| formula | space group | theory | formation enthalpy [eV/atom] |
|---|---|---|---|
| In₃Rh₂La₃ | No. 189 | TM | -0.6 |